{"compound": "Hg2GePbP4", "space_group": "I-4", "method": "PBE0", "cell volume per atom [Å³ per atom]": 24.4}
{"compound": "Sc5Sb4S(1 0 0)", "space_group": "I4/mmm, no. 139", "system": "slab thickness = 4.0 Å", "method": "r2SCAN", "avg. NN distance r_NN [Å]": 2.736, "film thickness (nucleus to nucleus) [Å]": 2.871, "shortest nearest-neighbor distance [Å]": 2.493}